[DFT (r2SCAN)] V6Cr5Ni in Immm: magnetization M = 0.07 μB/atom
[DFT (r2SCAN)] YMnCuGe2 in I-4m2: plasma energy ħω_p = 3.76 eV, Fermi velocity v_F (rms) = 4.69 ×10⁵ m/s, interconnect figure of merit ρλ = 19.1 ×10⁻¹⁶ Ω m², minimum unscreened plasma frequency = 3.65 eV, highest plasma frequency ω_p in any direction = 3.97 eV, resistivity scaling figure of merit ρλ for the best axis = 15.0 ×10⁻¹⁶ Ω m²